Computed values

Within RPBE//rev-vdW-DF2, the dissociation of adsorbed MoO2Br2 into adsorbed MoO2Br and Br on CO-precovered Mo(321) (7.2 CO per nm²) (supercell area of 1.11 nm²) (remark: the saddle has no imaginary mode on a rigid slab; the layer rearranges into a higher form than its reference, and a lower one may exist) is found to have an ETS − E(gas-phase reactant) of -1.73 eV.

Within r2SCAN+rVV10//rev-vdW-DF2, the reaction Ir(EtCp)(cod)* → Ir(cod)* + (EtCp)* on Ir(211) precovered with 1.1 (EtCp) per nm² (1.82 nm² cell, cod: 1,5-cyclooctadiene) (remark: the same calculation in rev-vdW-DF2 missed its lab check on clean surfaces' barriers; the barrier may be far too high, as the path may not begin at the reactant's lowest pose; the layer rearranges into a higher form than its reference, and a lower one may exist; the search may have missed a lower arrangement of the layer; the path may rise further; any barrier to entering the layer is left out; only an estimate, as no saddle converged) is found to have an ETS − E(gas-phase reactant) of -0.89 eV.

Within RPBE//rev-vdW-DF2, the CH3OH* → CH3O* + H* step on rhodium(111) carrying 2.5 preadsorbed N,N'-dimethylacetamidinate (Me-amd) ligands per nm² (1.57 nm² cell, Me-amd: N,N'-dimethylacetamidinate) (remark: any barrier to entering the layer is left out) is found to have an ETS − E(gas-phase reactant) of 1.15 eV.

the reaction CH3OH* → CH2OH* + H* on Ru(10-15) precovered with 2.4 Me-amd per nm² (1.69 nm² cell, Me-amd: N,N'-dimethylacetamidinate) was studied in rev-vdW-DF2 (remark: this method missed its lab check on clean surfaces' barriers; any barrier to entering the layer is left out), where its ETS − E(gas-phase reactant) equals -0.08 eV.

the reaction Ni(CH2CHCH2)(Cp)* → Ni(Cp)* + CH2CHCH2* on Si-terminated NiSi2(111) precovered with 5.2 CH2CHCH2 per nm² (supercell area of 1.15 nm²) was studied in rev-vdW-DF2 (remark: this method missed its lab check on clean surfaces' barriers; the barrier may be too high, as the path starts above the reactants' lowest state; counts from the reactant's rearranged layer; the top may be too high, as its layer is in a higher form than the reactant's; the search may have missed a lower arrangement of the layer; the path may rise further; a lower path may have been missed; only an estimate, as no saddle converged), where its ETS − E(gas-phase reactant) equals 3.23 eV.

Within optB88-vdW//rev-vdW-DF2, MoBr4(ads) → MoBr3(ads) + Br(ads) on Mo3Si(110) (Si termination, H precoverage 14.8 nm⁻²) (supercell area of 1.35 nm²) (remark: the same calculation in rev-vdW-DF2 missed its lab check on clean surfaces' barriers; the layer rearranges into a higher form than its reference, and a lower one may exist) is found to have an ETS − E(gas-phase reactant) of -2.51 eV and a change in transition-state energy from the clean surface, with both energies relative to the gas of 0.78 eV.

the reaction Cu(P(CH3)3)(acac)* → Cu(CH3C(O)CHC(CH2)O)(P(CH3)3)* + H* on Cu(111) (acac: acetylacetonate) was studied in RPBE//rev-vdW-DF2, where its ETS − E(gas-phase reactant) equals 1.65 eV.

the bond scission of adsorbed CF2O that gives CF2* and O* on platinum (111) was studied in RPBE//rev-vdW-DF2, where its ETS − E(gas-phase reactant) equals 2.10 eV.

the reaction AlCl3* → AlCl2* + Cl* on Al-terminated RuAl(100) precovered with 11.2 CO per nm² (1.07 nm² cell) was studied in optB88-vdW//rev-vdW-DF2 (remark: the same calculation in rev-vdW-DF2 missed its lab check on clean surfaces' barriers; the saddle has no imaginary mode on a rigid slab; the layer rearranges into a higher form than its reference, and a lower one may exist), where its ETS − E(gas-phase reactant) equals 1.47 eV.

the reaction Cu(dmap)2* → Cu(dmap)* + dmap* on Al/Cu-terminated θ-CuAl2(101) (dmap: 1-dimethylamino-2-propoxide) was studied in rev-vdW-DF2 (remark: this method missed its lab check; it probably has a faster way to split), where its ETS − E(gas-phase reactant) equals -3.90 eV.

SiH2Cl2(ads) → SiH2Cl(ads) + Cl(ads) on NbSi2(10-12) (Si termination, Nb precoverage 16.9 nm⁻²) (supercell area of 1.53 nm²) was studied in RPBE//rev-vdW-DF2 (remark: the layer has a lower arrangement that the search missed; the surface itself rearranges; the layer is metastable; further bonds break past the saddle), where its ETS − E(gas-phase reactant) equals -2.35 eV.

the Si2H6* → SiH3SiH2* + H* reaction on tmm-precovered (2.1 tmm/nm²) RuSi(110) of CsCl type with Ru/Si termination (0.97 nm² cell, tmm: trimethylenemethane) was studied in RPBE//rev-vdW-DF2, where its ETS − E(gas-phase reactant) equals -0.74 eV and its change in transition-state energy from the clean surface, with both energies relative to the gas equals 0.46 eV.

cyclo[C(CH2CH3)CH2CH2CH2CH]* + * → cyclo[C(CH2CH3)CH2CH2CHCH]* + H* on CoSi2(110) (Co/Si-terminated) was studied in RPBE//rev-vdW-DF2, where its ETS − E(gas-phase reactant) equals 1.09 eV.

Within rev-vdW-DF2, the reaction ScCp3* → ScCp2* + (Cp)* on Al/Sc-terminated Al3Sc(111) precovered with 2.5 (Cp) per nm² (2.03 nm² cell) (remark: this method missed its lab check on clean surfaces' barriers; any barrier to entering the layer is left out; only an estimate, as no saddle converged) is found to have an ETS − E(gas-phase reactant) of -0.17 eV.

Within RPBE//rev-vdW-DF2, the reaction Ni(iPr-amd)2* → Ni(iPr-amd)* + iPr-amd* on Ni/Si-terminated NiSi(010) (axes b < a < c) (iPr-amd: N,N'-diisopropylacetamidinate) (remark: may include a sideways shift of the top layer, which this method favours) is found to have an ETS − E(gas-phase reactant) of 0.10 eV.

Within r2SCAN+rVV10//rev-vdW-DF2, SiHCl3(ads) → SiCl3(ads) + H(ads) on TaSi2(10-12) (Si termination, Br precoverage 7.9 nm⁻²) (supercell area of 1.53 nm²) (remark: the same calculation in rev-vdW-DF2 missed its lab check on clean surfaces' barriers; the layer has a lower arrangement that the search missed; the barrier may be too high, as the path starts above the reactants' lowest state; the surface itself rearranges; the layer rearranges into a higher form than its reference, and a lower one may exist; may include a further rebuilding of the surface) is found to have an ETS − E(gas-phase reactant) of 2.20 eV.

the reaction Al(C2H5)2(EtCp)* → Al(C2H5)2* + (EtCp)* on Al-terminated Ni2Al3(10-11) was studied in rev-vdW-DF2 (remark: this method missed its lab check), where its ETS − E(gas-phase reactant) equals -2.12 eV.

the reaction SiH2I2* → SiHI2* + H* on Si-terminated IrSi(011) (axes b < a < c) precovered with 2.5 CH2CHCH2 per nm² (supercell area of 1.57 nm²) was studied in r2SCAN+rVV10//rev-vdW-DF2 (remark: the same calculation in rev-vdW-DF2 missed its lab check on clean surfaces' barriers), where its ETS − E(gas-phase reactant) equals -0.18 eV.

Si2Cl6* → 2 SiCl3* over Si-terminated tetragonal MoSi2(112) bearing 9.7 O atoms/nm² (supercell area of 1.24 nm²) was studied in RPBE//rev-vdW-DF2 (remark: the surface itself rearranges; counts from the reactant's rearranged layer; the top may be too high, as its layer is in a higher form than the reactant's; the search may have missed a lower arrangement of the layer; may include a further rebuilding of the surface; a lower path may have been missed; only an estimate, as no saddle converged), where its ETS − E(gas-phase reactant) equals 3.06 eV.

the reaction Co(tmeda)Cl2* → Co(tmeda)Cl* + Cl* on Co/Si-terminated CoSi(100) precovered with 5.1 CH3 per nm² (1.56 nm² cell, tmeda: tetramethylethylenediamine) was studied in RPBE//rev-vdW-DF2 (remark: the barrier may be too high, as the path starts above the reactants' lowest state), where its ETS − E(gas-phase reactant) equals 1.54 eV.

Within r2SCAN+rVV10//rev-vdW-DF2, the reaction SiH3N(CH3)2* → N(CH3)2* + SiH3* on Si-terminated MnP-type RhSi(011) (axes b < a < c) precovered with 7.6 Cl per nm² (supercell area of 1.58 nm²) (remark: the same calculation in rev-vdW-DF2 missed its lab check on clean surfaces' barriers; any barrier to entering the layer is left out) is found to have an ETS − E(gas-phase reactant) of -0.61 eV.

Within r2SCAN+rVV10//rev-vdW-DF2, SiH3N(CH3)2* splitting into N(CH3)2* and SiH3* on the (111) facet of C54-TiSi2, Si-terminated, with 10.3 Cl per nm² preadsorbed (supercell area of 1.36 nm²) (remark: the same calculation in rev-vdW-DF2 missed its lab check on clean surfaces' barriers; the layer has a lower arrangement that the search missed; the barrier may be too high, as the path starts above the reactants' lowest state; the surface itself rearranges; counts from the reactant's rearranged layer; the top may be too high, as its layer is in a higher form than the reactant's; may include a further rebuilding of the surface; DFT didn't follow the whole path) is found to have an ETS − E(gas-phase reactant) of 2.38 eV.

the reaction Si3H8* → SiH3SiH2SiH2* + H* on Si-terminated tetragonal WSi2(112) precovered with 9.6 CO per nm² (1.24 nm² cell) was studied in optB88-vdW//rev-vdW-DF2 (remark: the same calculation in rev-vdW-DF2 missed its lab check on clean surfaces' barriers; the layer has a lower arrangement that the search missed; the surface itself rearranges; counts from the reactant's rearranged layer; the top may be too high, as its layer is in a higher form than the reactant's; the search may have missed a lower arrangement of the layer; may include a further rebuilding of the surface; the layer is metastable; only an estimate, as no saddle converged; the top lies below the separated reactants or products), where its ETS − E(gas-phase reactant) equals 0.75 eV.